Computed values

Task: estimate the harmonic transition-state theory on RPBE//rev-vdW-DF2 result for the reaction SiH3CH3* → CH3* + SiH3* on Si-terminated tetragonal MoSi2(112) precovered with 1.8 C6H6 per nm² (1.65 nm² cell) (remark: an adsorbed state may be short-lived).
Answer: log10 of the backward rate constant in s⁻¹ (300 °C, per site at unit coverages) -8.2

Q: What does harmonic transition-state theory on RPBE//rev-vdW-DF2 give for the reaction Al(CH3)3* → Al(CH3)2* + CH3* on Al-terminated θ-CuAl2(001) precovered with 2.2 dmap per nm² (1.83 nm² cell, dmap: 1-dimethylamino-2-propoxide) (remark: the surface itself rearranges; the layer rearranges into a higher form than its reference, and a lower one may exist; getting through the layer probably has a higher barrier)?
A: The log10 of the backward rate constant in s⁻¹ (300 °C, per site at unit coverages) is 12.1.

Q: What does harmonic transition-state theory on rev-vdW-DF2 give for the reaction Ir(MeCp)(chd)* + H* → Ir(chd)* + MeCpH* on Ir(100) (MeCpH: 1-methylcyclopentadiene, chd: 1,3-cyclohexadiene) (remark: this method missed its lab check on barriers; the saddle is only one stage's, and another may be higher; the barrier may be far too high, as the path may not begin at the reactant's lowest pose; DFT didn't follow the whole path)?
A: The log10 of the backward rate constant in s⁻¹ (300 °C, per site at unit coverages) is -1.1.

Q: What does harmonic transition-state theory on r²SCAN+rVV10//rev-vdW-DF2 give for the reaction SiH2Cl2* → SiH2Cl* + Cl* on Si-terminated PtSi(011) (axes b < a < c) precovered with 6.3 Cl per nm² (1.58 nm² cell) (remark: the same calculation in rev-vdW-DF2 missed its lab check on clean surfaces' barriers; the layer rearranges into a higher form than its reference, and a lower one may exist; the surface itself rearranges; the barrier may be too high, as the path starts above the reactants' lowest state)?
A: The log10 of the backward rate constant in s⁻¹ (300 °C, per site at unit coverages) is -0.9.

Q: What does harmonic transition-state theory on r²SCAN+rVV10//rev-vdW-DF2 give for H loss from N(CH3)2* to give CH3NCH2* and H* on the Si-terminated (10-12) facet of NbSi2 already carrying 5.9 N adatoms per nm² (1.53 nm² cell) (remark: the same calculation in rev-vdW-DF2 missed its lab check on clean surfaces' barriers; the surface itself rearranges; the layer rearranges into a lower form than its reference; the layer has a lower arrangement that the search missed; the barrier may be too low, as DFT didn't follow the whole path)?
A: The log10 of the backward rate constant in s⁻¹ (300 °C, per site at unit coverages) is -0.1.

Task: estimate the harmonic transition-state theory on RPBE//rev-vdW-DF2 result for the reaction Hf(CH3)2Cp2* + H* → Hf(CH3)2(Cp)* + CpH* on Hf/N-terminated HfN(100) (remark: the saddle is only one stage's, and another may be higher; DFT didn't follow the whole path).
Answer: log10 of the backward rate constant in s⁻¹ (300 °C, per site at unit coverages) -11.4

Q: What does harmonic transition-state theory on r²SCAN+rVV10//rev-vdW-DF2 give for Si3H8* dissociation to SiH3SiH2SiH2* + H* over I-precovered (5.9 nm⁻²), Si-terminated C54-TiSi2(111) (1.36 nm² cell) (remark: the same calculation in rev-vdW-DF2 missed its lab check on clean surfaces' barriers; the surface itself rearranges; an adsorbed state may be short-lived; the layer has a lower arrangement that the search missed; the layer rearranges into a higher form than its reference, and a lower one may exist)?
A: The log10 of the backward rate constant in s⁻¹ (300 °C, per site at unit coverages) is 4.7.

Q: What does harmonic transition-state theory on optB88-vdW//rev-vdW-DF2 give for the reaction Al(CH3)3Cl* → Al(CH3)3* + Cl* on Ni(111) (remark: the same calculation in rev-vdW-DF2 missed its lab check on barriers; further bonds break past the saddle)?
A: The log10 of the backward rate constant in s⁻¹ (300 °C, per site at unit coverages) is 8.9.

Task: estimate the harmonic transition-state theory on r²SCAN+rVV10//rev-vdW-DF2 result for the reaction Ru(cymene)* → Ru(cyclo[C(C(CH3)2)CHCHC(CH3)CHCH])* + H* on Ru(0001) (cymene: p-cymene) (remark: the same calculation in rev-vdW-DF2 missed its lab check on barriers; an adsorbate's ring lies on the surface, and has nearly left its metal).
Answer: log10 of the backward rate constant in s⁻¹ (300 °C, per site at unit coverages) -0.5

Task: estimate the harmonic transition-state theory on rev-vdW-DF2 result for Al(CH3)3* → Al(CH3)2* + CH3* on the Al/Co-terminated CoAl(110) surface with 14.3 preadsorbed Al atoms/nm² (0.91 nm² cell) (remark: this method missed its lab check on clean surfaces' barriers; an adsorbed state may be short-lived; no saddle, as the path falls straight to the products; DFT didn't follow the whole path).
Answer: log10 of the backward rate constant in s⁻¹ (300 °C, per site at unit coverages) 9.0

Task: estimate the harmonic transition-state theory on r²SCAN+rVV10//rev-vdW-DF2 result for the reaction cyclo[C(CH3)(NCH3)N(CH3)SiH2]* → SiH2C(CH3)(NCH3)2* on Ni/Si-terminated NiSi(010) (axes b < a < c) (remark: the same calculation in rev-vdW-DF2 missed its lab check on barriers; the barrier may be far too high, as the path may not begin at the reactant's lowest pose; only an estimate, as no saddle converged).
Answer: log10 of the backward rate constant in s⁻¹ (300 °C) 4.4

Q: What does harmonic transition-state theory on rev-vdW-DF2 give for SiH4* → SiH3* + H* on Ru/Si-terminated RuSi(110) (CsCl-type) with 8.2 Cl per nm² already adsorbed (0.97 nm² cell) (remark: this method missed its lab check on clean surfaces' barriers; the surface itself rearranges; the layer rearranges into a lower form than its reference; the layer has a lower arrangement that the search missed; the layer rearranges into a higher form than its reference, and a lower one may exist; the search may have missed a lower arrangement of the layer)?
A: The log10 of the backward rate constant in s⁻¹ (300 °C, per site at unit coverages) is 10.7.

Q: What does harmonic transition-state theory on optB88-vdW//rev-vdW-DF2 give for the CH3CHCH2* → CH2CHCH2* + H* elementary reaction on Si-terminated IrSi ((011) facet, axes b < a < c) with an Si precoverage of 15.3 per nm² (1.57 nm² cell) (remark: the same calculation in rev-vdW-DF2 missed its lab check on clean surfaces' barriers; the surface itself rearranges; an adsorbed state may be short-lived; the barrier may be too high, as the path starts above the reactants' lowest state; the layer is metastable)?
A: The log10 of the backward rate constant in s⁻¹ (300 °C, per site at unit coverages) is -1.4.

Task: estimate the harmonic transition-state theory on rev-vdW-DF2 result for the reaction SiH3CH3* → CH3* + SiH3* on Si-terminated MnP-type RhSi(011) (axes b < a < c) precovered with 20.2 Rh per nm² (1.58 nm² cell) (remark: this method missed its lab check on clean surfaces' barriers; the path may rise further; only an estimate, as no saddle converged; further bonds break past the saddle).
Answer: log10 of the backward rate constant in s⁻¹ (300 °C, per site at unit coverages) -1.1 and log10 of the reaction probability per collision from the gas (300 °C) 0.0

Q: What does harmonic transition-state theory on rev-vdW-DF2 give for the reaction O3* → O2* + O* on Rh(211) precovered with 7.5 O per nm² (1.07 nm² cell) (remark: this method missed its lab check on clean surfaces' barriers; an adsorbed state may be short-lived; the layer rearranges into a higher form than its reference, and a lower one may exist; no saddle, as the path falls straight to the products)?
A: The log10 of the backward rate constant in s⁻¹ (300 °C, per site at unit coverages) is -3.1.

Q: What does harmonic transition-state theory on RPBE//rev-vdW-DF2 give for *AlClI3 → *AlClI2 + *I on NiAl(100) (Al-terminated)?
A: The log10 of the backward rate constant in s⁻¹ (300 °C, per site at unit coverages) is 8.2.

Q: What does harmonic transition-state theory on r²SCAN+rVV10//rev-vdW-DF2 give for H elimination from adsorbed AlH(CH3)2 to adsorbed Al(CH3)2 on Al-terminated RuAl(100) carrying 2.5 EtCp/nm² (1.61 nm² cell) (remark: the same calculation in rev-vdW-DF2 missed its lab check on clean surfaces' barriers; the layer rearranges into a higher form than its reference, and a lower one may exist; an adsorbed state may be short-lived; the search may have missed a lower arrangement of the layer)?
A: The log10 of the backward rate constant in s⁻¹ (300 °C, per site at unit coverages) is 11.1.

Task: estimate the harmonic transition-state theory on optB88-vdW//rev-vdW-DF2 result for chlorine transfer to the surface (CoCl2* → CoCl* + Cl*) on Si-terminated CoSi2(111) with an initial Si adatom density of 16.1 nm⁻² (1.12 nm² cell) (remark: the same calculation in rev-vdW-DF2 missed its lab check on clean surfaces' barriers).
Answer: log10 of the backward rate constant in s⁻¹ (300 °C, per site at unit coverages) 4.1 and log10 of the reaction probability per collision from the gas (300 °C) 0.0

Task: estimate the harmonic transition-state theory on r²SCAN+rVV10//rev-vdW-DF2 result for SiH3CH3* → CH3* + SiH3* on tetragonal WSi2(112) (Si-terminated) with 18.5 W/nm² preadsorbed (1.24 nm² cell) (remark: the same calculation in rev-vdW-DF2 missed its lab check on clean surfaces' barriers; an adsorbed state may be short-lived; the layer is metastable; only an estimate, as no saddle converged; further bonds break past the saddle).
Answer: log10 of the backward rate constant in s⁻¹ (300 °C, per site at unit coverages) 2.9

Q: What does harmonic transition-state theory on rev-vdW-DF2 give for HCHO* dissociation to CH2* + O* on the Ti5Si3(0001) surface exposing both Si and Ti (remark: this method missed its lab check on barriers; the program warned about an electronic state; an adsorbed atom has sunk below the surface)?
A: The log10 of the backward rate constant in s⁻¹ (300 °C, per site at unit coverages) is -16.5.

Task: estimate the harmonic transition-state theory on r²SCAN+rVV10//rev-vdW-DF2 result for the surface reaction Mo(C6H6)* + O* → Mo* + cyclo[CH(O)CHCHCHCHCH]* at the Mo(321) facet (remark: the same calculation in rev-vdW-DF2 missed its lab check on barriers; the barrier may be far too high, as the path may not begin at the reactant's lowest pose; the path's real top is probably higher; only an estimate, as no saddle converged).
Answer: log10 of the backward rate constant in s⁻¹ (300 °C, per site at unit coverages) 5.2

Task: estimate the harmonic transition-state theory on r²SCAN+rVV10//rev-vdW-DF2 result for the reaction NiCp(NO)* + H* → Ni(NO)* + CpH* on Al-terminated Ni2Al3(10-11) (remark: the same calculation in rev-vdW-DF2 missed its lab check on barriers; a ligand is bound by another atom than usual; probably too high; only an estimate, as no saddle converged).
Answer: log10 of the backward rate constant in s⁻¹ (300 °C, per site at unit coverages) -7.9

Q: What does harmonic transition-state theory on r²SCAN+rVV10//rev-vdW-DF2 give for the dissociation of adsorbed SiH3Cl into adsorbed SiH3 and Cl on CO-precovered Co/Si-terminated CoSi(100) (3.4 CO/nm²) (1.17 nm² cell) (remark: the same calculation in rev-vdW-DF2 missed its lab check on clean surfaces' barriers; the barrier may be too high, as the path starts above the reactants' lowest state; the slab's lower magnetic state isn't used)?
A: The log10 of the backward rate constant in s⁻¹ (300 °C, per site at unit coverages) is 6.8 and the log10 of the reaction probability per collision from the gas (300 °C, if the layer doesn't block it) is 0.0.